Simulation summary

ordered Ga0.2Al0.8P0.2As0.8 (space group R3m, rhombohedral); PBEsol (remark: doubtful); electron effective mass 0.10 electron masses
ordered Sn0.75Ge0.25O (space group P2_1, monoclinic), biaxial ε_∥ = -3%, (010) plane; rev-vdW-DF2; electron effective mass 0.33 electron masses